At the DFT (PBE) level, a neutral Si-on-Sn antisite in Sn3SiGe4 (P-43m) (32-atom cell) shows a density of states within about 0.4 eV of the Fermi level of 0.066 states/eV per atom.
According to DFT (PBEsol), MnFeCo2 (#123) has a density of states within about 0.4 eV of the Fermi level of 0.670 states/eV per atom, a spin polarisation near the Fermi level of 25.11 %, a largest spin moment on one atom of 2.788 μB and an energy of mixing from MnFe3 and MnCo3 in the P4/mmm structure of -82.12 meV/atom.
According to DFT (r2SCAN), a neutral W antisite on the Hf site (3-fold site) in Hf2W2AlC3 (#164) (48-atom cell) has a density of states within about 0.4 eV of the Fermi level of 0.343 states/eV per atom.
According to optB88-vdW, a Ta dopant on a Th site in ThCr2Si2 (#139) (1 in 5) has a density of states within about 0.4 eV of the Fermi level of 0.854 states/eV per atom, a net spin moment of the cell of 0.000 μB and a largest spin moment on one atom of 2.009 μB.
At the DFT (PBEsol) level, an In dopant on an Al site (next to 8 Al and 4 Ta) in Ta3Al5 (#123) (1 in 20) shows a density of states within about 0.4 eV of the Fermi level of 0.421 states/eV per atom.
At the optB88-vdW level, TaWMo2Si8 (Pmmm) shows a density of states within about 0.4 eV of the Fermi level of 0.227 states/eV per atom.
At the DFT (PBE) level, Cr2Tl (#139) shows a density of states within about 0.4 eV of the Fermi level of 0.934 states/eV per atom.
At the DFT (PBEsol) level, a Hg dopant on an In site in AgInOSe (#24) (25% Hg) shows a density of states within about 0.4 eV of the Fermi level of 0.310 states/eV per atom.